DFT results

The reaction SiH3CH3(g) → SiH2CH3* + H* (dissociative adsorption) at the two atoms of one dimer (bare Ge and bare Ge) on bare Si(001)-2×1 capped with three atomic layers of Ge (lateral cell area of 2.36 nm²) was studied in r2SCAN+rVV10 (remark: not checked against measurements), where its adsorption energy before reaction, E(adsorbed) − E(separated) equals -0.48 eV and its reaction energy with the separated reactants as the zero of energy, to the product equals -1.61 eV.
Within harmonic transition-state theory on r2SCAN+rVV10//rev-vdW-DF2, the step with initial state cyclo[C(C(CH₂)(CH₃))CHCHC(CH₃)CHCH]* and final state cyclo[C(C(CH)(CH₃))CHCHC(CH₃)CHCH]* + H* on Ru (101̄1) (remark: the same calculation in rev-vdW-DF2 missed its lab check on barriers) is found to have a log10(kf/s⁻¹) at 200 °C of 9.6, a log10(kf/s⁻¹) at 300 °C of 10.3, a log10(kf/s⁻¹) at 400 °C of 10.8, a log10 of the backward rate constant in site⁻¹ s⁻¹ at 300 °C and unit coverages of 6.9 and a log10 of the fraction of gas-phase collisions with the surface that lead to reaction at 300 °C of 0.0.
amorphous indium gallium zinc oxide (In:Ga:Zn = 2:3:1 in atomic ratio) with interstitial hydrogen (S6 (174-atom structural model)) was studied in HISS + transition-state theory with r2SCAN prefactors (remark: a learned potential made the glass; the activation energy is too high, to judge by measurements), where its log D (base 10, D in cm²/s) at 100 °C with EF pinned at the CBM and trapping in the -1 charge state equals -24.3, its log D (base 10, D in cm²/s) at 200 °C with EF pinned at the CBM and trapping in the -1 charge state equals -19.5, its log D (base 10, D in cm²/s) at 300 °C with EF pinned at the CBM and trapping in the -1 charge state equals -16.3 and its log D (base 10, D in cm²/s) at 400 °C with EF pinned at the CBM and trapping in the -1 charge state equals -14.1.
Within HSE06 on r2SCAN geometries, an O atom (bonded to 3 In and 1 Zn; 3.04 Å from the defect) at an O vacancy (charge +2; the missing O was bonded to 1 In and 2 Zn; nearest metals Zn at 2.2 Å, Zn at 2.3 Å, In at 2.4 Å, Zn at 3.1 Å and In at 3.1 Å) in amorphous InGaZnO_x (In/Ga/Zn molar ratio 2/1/3) (remark: such values missed their lab check; a learned potential made the glass) is found to have a ¹⁷O QCC (C_Q) of 2.43 MHz.
Within optB88-vdW//rev-vdW-DF2, SiF₃CH₃ on the Si-terminated C49-TiSi₂(021) surface (a < c < b) (remark: the same calculation in rev-vdW-DF2 missed its lab check on binding energies) is found to have a Gibbs adsorption energy within the harmonic approximation at 200 °C and 10 Pa of 0.77 eV, a Gibbs adsorption energy within the harmonic approximation at 300 °C and 10 Pa of 0.99 eV and a Gibbs adsorption energy within the harmonic approximation at 400 °C and 10 Pa of 1.21 eV.
Within ωB97M-V//ωB97X-D3(BJ), the gas-phase dissociative electron attachment e⁻ + MoO(NMe2) → MoO + NMe2⁻ (remark: not checked against measurements) is found to have a thermochemical threshold Eth(0 K) of 3.10 eV.
a two-atom system of uncharged Ne and Fe in free space (head-on impact, CM-frame energies, lowest electronic state obtained) was studied in scalar-relativistic MP2 (remark: not checked against measurements), where its minimum interatomic separation R_min in a collision at 1000 eV equals 0.404 Å and its minimum interatomic separation R_min in a collision at 3000 eV equals 0.2576 Å.
the aqueous conversion of [Cd(C2H6O7P2)(H2O)4] (octahedral, singlet, ligand bound by 2 phosphoryl O, protonated at alcohol O and phosphoryl O ×2) to [Cd(C2H6O7P2)(H2O)3] (trigonal bipyramidal, singlet, ligand bound by 2 phosphoryl O, protonated at alcohol O and phosphoryl O ×2) (balanced by liquid water; ligand, in any protonation state: 1-hydroxyethane-1,1-diphosphonate) was studied in ωB97M-V/SMD//B3LYP-D4 with no outer waters (remark: not checked against measurements), where its standard ΔG at 25 °C equals 7.0 kJ/mol.
the decomposition of COOH* into CO₂* and H* over Ni/Si-terminated NiSi(010) (lattice constants ordered b < a < c) was studied in rev-vdW-DF2 (remark: not checked against measurements), where its reaction energy relative to isolated adsorbed species, without coadsorbate interactions equals -0.47 eV.
Ge interstitial migration in zinc-blende AsGa (path: the lowest for long-range travel, charge +2) was studied in HSE06, where its migration energy ΔEm equals 1.44 eV.
Within r2SCAN, Mg dissolved in tetragonal Al₃Ti (No. 139) (element-rich limits at μi = μi(pure element) or where a vacancy formation energy reaches zero, other compounds neglected) (remark: this method missed its lab check; this route is in doubt) is found to have a Q (V_Al mechanism, equilibrium, Ti-rich, from the most stable site) of 2.94 eV and an equilibrium activation energy for diffusion by the Al vacancy mechanism, relative to its most stable site (Al-rich limit) of 4.15 eV.
Within r2SCAN+rVV10, a 5-layer stack of WSe2 in AbA BcB AbA BcB CbC stacking (bottom-up stacking notation, uppercase anions) (remark: not checked against measurements) is found to have a VB edge position at Γ relative to E_vac on the upper side of -5.085 eV, a VBM weight on layer 1 from the bottom of 5 %, a VBM weight on layer 2 from the bottom of 25 %, a VBM weight on layer 3 from the bottom of 34 %, a VBM weight on layer 4 from the bottom of 29 % and a VBM weight on layer 5 from the bottom of 7 %.
Within optB88-vdW//rev-vdW-DF2, the dissociation of adsorbed CHOH into adsorbed COH and H on the Co/Si-terminated CoSi₂(110) surface (remark: not checked against measurements) is found to have a reaction energy relative to isolated adsorbed species, without coadsorbate interactions of 0.51 eV.
Within r2SCAN, a Zn atom (bonded to 4 O; 3.73 Å from the defect) at interstitial H (charge -1; as a hydroxyl; nearest metals Zn at 2.4 Å, Ga at 2.6 Å, In at 2.6 Å, In at 2.9 Å and Zn at 3.2 Å) in InGaZnO₄ (amorphous) (remark: not checked against measurements; a learned potential made the glass; it may ionize in a larger cell; metals trap two of the electrons, and in HSE06 such forms are almost never as stable as charge +1; includes a lasting rearrangement of the glass; without the cell's charged background, about 0.2 eV higher per unit of positive charge; with the core hole its sign may differ) is found to have an initial-state Zn 1s core-level binding energy shift relative to the Zn average in the defect-free film of -0.20 eV and an initial-state chemical shift of the Zn 1s XPS binding energy from the same atom's defect-free value of -0.03 eV.
Within r2SCAN+rVV10, the reaction MoOCl4 → MoCl4* + O* at a full inhibitor layer of aniline (bound by aniline → C6H6N* + ½ H2; 2.6 per nm²) on bare Mo(110) (1.54 nm² cell) (remark: not checked against measurements) is found to have a reaction energy before product desorption, relative to the separated reactants of -2.57 eV.
Within HSE06 ΔSCF on r2SCAN+rVV10 geometries, an O atom (in Cl3H2HfO3Zr; bonded to Hf and Zr) of the adsorbed product of the step Zr-O-H* + HfCl4 → Zr-O-HfCl3* + HCl (earlier: ZrCl4 binds at O-H and loses Cl as HCl, then H2O replaces the grafted group's Cl with OH, releasing HCl (three times)) on (101) surface of α-cristobalite SiO₂ with a single-silanol density of 4.9 nm⁻² (coverage = 0.61/nm2) (remark: not checked against measurements; the product may have lower forms) is found to have a XPS chemical shift of O 1s vs. O bonded to 2 H in H₂O(g) of -3.48 eV.
Within LAK on r2SCAN geometries, an O atom (bonded to 4 In; 3.96 Å from the defect) at an O vacancy holding one H (charge -1; as H on metal; the missing O was bonded to 2 In, 1 Ga and 1 Zn; nearest metals Ga at 2.1 Å, In at 2.1 Å, Zn at 2.4 Å, In at 2.5 Å and In at 3.6 Å) in amorphous InGaZnO_x (In/Ga/Zn molar ratio 3/2/1) (remark: such values missed their lab check; a learned potential made the glass; metals trap two of the electrons, and in HSE06 such forms are almost never as stable as charge +1; includes a lasting rearrangement of the glass) is found to have a ¹⁷O QCC (C_Q) of -1.98 MHz.
The reaction MoF6 → MoF5* + F* at a full inhibitor layer of pyridine (bound by pyridine → C5H4N* + ½ H2; 4.7 per nm²), less one molecule per cell, on bare W(110) surface (slab cell with a surface area of 1.48 nm²) was studied in r2SCAN+rVV10 (remark: not checked against measurements; from a constrained structure, not a true saddle; the inhibitors move aside, over an unknown barrier; the top may be a constrained point on the way into the layer), where its apparent activation energy relative to the separated reactants equals -2.36 eV and its inhibitor-induced shift in transition-state energy (inhibited minus uninhibited surface, each at its best site) equals 0.88 eV.
Within r2SCAN+rVV10, polar orthorhombic (Pca21) HfO2 ((111) film at +1% biaxial strain, uniform polarization reversal through the tetragonal structure) (remark: this method missed its lab check; real films switch at far lower fields) is found to have an intrinsic switching field from the maximum slope of the energy path, forward of 18.9 MV/cm and an intrinsic switching field from the maximum slope of the energy path, backward of 19.0 MV/cm.
Within RPBE//rev-vdW-DF2, the reaction SiBr2I2* → SiBr2I* + I* on Si-terminated tetragonal MoSi2(112) (remark: an adsorbate has partly split) is found to have an energy barrier for the surface reaction from the adsorbed initial state of 0.24 eV.
Within HSE06 (relaxed in HSE06), O_i in amorphous In₂O₃ (where at net charge 0 the defect is a peroxide dumbbell, its two O ends bound to In at 2.13/2.21 Å and 2.18/2.28 Å respectively) (remark: a learned potential made the glass; not checked against measurements, and a related check on crystals missed; the RPA puts such levels lower in energy; one site in one model) is found to have a (0/-2) defect level below the bottom of the conduction band of 0.36 eV.
one S atom filling a single W vacancy 3.1 Å beneath the Si-terminated (112) facet of tetragonal-phase WSi₂ (S moves off-site on relaxation) was studied in rev-vdW-DF2 (remark: this method missed its lab check on pure metals), where its energy to replace one tungsten atom with sulfur, using gaseous H₂S minus H₂ as the source and solid tungsten as the sink equals 3.12 eV and its energy change on moving the impurity to this site from an equivalent site 5.1 Å below the surface equals -0.81 eV.
The initial uptake of tricarbonyl(trimethylenemethane)ruthenium after the inhibitor pentanenitrile (100 Pa; a full layer wherever it stays) on bare Ru(0001) vs. methylated a-SiO₂ as a SiOCH model (2.8 nm⁻² Si-CH₃, 1.4 nm⁻² OH) (precursor pressure of 10 Pa) was studied in transition-state theory on r2SCAN+rVV10 (no better than guessing on published processes) (remark: this method missed its lab check on sticking probabilities; first steps on ideal surfaces, not a film's selectivity; one patch of a glass that a learned potential made; the limits are for a further step that takes 1 s or no time; the slab may have a lower form; this approach missed its lab check on selectivity; uptake on Ru(0001) is rough; uptake on SiOCH may be too low), where its lower limit of log10 r_uptake(Ru(0001)) − log10 r_uptake(SiOCH) at 250 °C equals 1.7, its lower limit of log10 r_uptake(Ru(0001)) − log10 r_uptake(SiOCH) at 350 °C equals 1.1, its upper limit of log10(R_Ru(0001)/R_SiOCH) for uptake at 250 °C equals 5.0 and its upper limit of log10(R_Ru(0001)/R_SiOCH) for uptake at 350 °C equals 6.3.
An O atom (bonded to 1 In, 1 Ga and 2 Zn at 1.93 to 2.15 Å) in amorphous In-Ga-Zn oxide (In:Ga:Zn = 2:2:1) (defect-free, quenched sample 5) was studied in HSE06 on r2SCAN geometries (remark: such values missed their lab check; a learned potential made the glass), where its ¹⁷O QCC (C_Q) equals -1.66 MHz.